Calculated properties

crystal	case	method	remark	result
hydroxylated (-111) surface of monoclinic HfO2 with 2.3 terminal and 2.3 bridging OH groups per nm²	Cl atom (in C3H7Cl2Si; bonded to Si, and to Hf of the surface; one of 2 alike) of the adsorbed product of the step O-H* + Si(nPr)Cl3 → O-Si(nPr)Cl2* + HCl, coverage 0.76 per nm²	HSE06 ΔSCF on r2SCAN+rVV10 geometries	not checked against measurements; the product may have lower forms	core-level Cl 2p3/2 binding-energy shift (relative to Cl bonded to Si in gaseous Si(nPr)Cl3) -2.15 eV
bare Ru(0001)	Cl atom (bonded to Hf, and to Ru of the surface; one of 3 alike) of intact adsorbed HfCl4, coverage 0.99 per nm²	r2SCAN ΔSCF on r2SCAN+rVV10 geometries	not checked against measurements	Cl 2p3/2 binding energy plus the adsorbate-free surface's work function minus the 2p3/2 binding energy of Cl bonded to Hf in gaseous HfCl4 -2.51 eV; initial-state contribution to the Cl 2p3/2 core-level shift relative to Cl bonded to Hf in gas-phase HfCl4, with the work function of the adsorbate-free surface added 0.15 eV; final-state relaxation contribution to the Cl 2p3/2 chemical shift from chlorine bonded to hafnium in the free HfCl4 molecule, vacuum-referenced by adding the adsorbate-free surface's work function -2.66 eV
low-cristobalite SiO2 (101) facet terminated by single silanols at 4.9/nm²	Cl atom (bonded to Al; accepting an H bond from O) of intact adsorbed AlCl, coverage 0.61 per nm²	HSE06 ΔSCF on r2SCAN+rVV10 geometries	not checked against measurements; at best metastable, as a reacted form is lower	core-level Cl 2p3/2 binding-energy shift (relative to Cl bonded to Al in gaseous aluminium monochloride) -1.30 eV
clean α-Al2O3(0001) surface	Cl atom (bonded to Al of the surface) of reacted SiCl4 (split into Cl3Si (on Al and O) and Cl (on Al)), coverage 0.73 per nm²	PBEsol ΔSCF on r2SCAN+rVV10 geometries	not checked against measurements; other products may be lower	Cl 2p3/2 BE shift (reference: Cl attached to Si in SiCl4 vapor) -3.76 eV